Simulation summary

crystal  space group  functional  electron effective mass [m_e]
SnGeSiC7  Cm  GFN1-xTB (tight binding)  0.78